{"compound": "GaAl2As3", "space_group": "P3m1", "system": "+2.4% biaxial strain in the (0001) plane", "method": "MGGAC", "average electron effective mass [m_e]": 0.20}
{"compound": "CdBi2S4", "space_group": "R-3m", "method": "MS1", "average electron effective mass [m_e]": 0.24}